SevenNet-l3i5 (machine-learned potential) gives Ir3Ag2Cu2 (I4mm) an elastic constant C44 of 61.68 GPa, a Poisson's ratio (Hill average) of 0.346, a longitudinal speed of sound in a polycrystal of 4.196 km/s, a transverse speed of sound in a polycrystal of 2.035 km/s and an elastic Debye temperature of 276.1 K. GGA-PBEsol gives Ag2InGaTe4 (I-42m) an elastic constant C44 of 21.52 GPa, a Poisson's ratio (Hill average) of 0.353, a longitudinal speed of sound in a polycrystal of 3.344 km/s, a transverse speed of sound in a polycrystal of 1.594 km/s and an elastic Debye temperature of 169.2 K.